Simulation summary

At the LAK on r2SCAN geometries level, an O atom (bonded to 2 Ga and 1 Zn; 2.75 Å from the defect) at interstitial H (charge +1; as a hydroxyl; nearest metals Ga at 2.3 Å, Ga at 2.7 Å, Zn at 2.7 Å, In at 2.8 Å and Zn at 3.0 Å) in melt-quenched amorphous InGaZnO$_{4}$ (quench rate 270 K/ps) (remark: such values missed their lab check; a learned potential made the glass) shows a ¹⁷O quadrupolar coupling constant C_Q of 3.43 MHz.